First-principles data

With r2SCAN+D3(BJ), we obtain for monoclinic LiSc2NbO6 [P21/c, No. 14] an average electron effective mass of 1.42 m₀.
Calculations on trigonal PbMg5Se4Te2 [P3m1, No. 156] with r2SCAN meta-GGA yield an average electron effective mass of 0.93 m₀.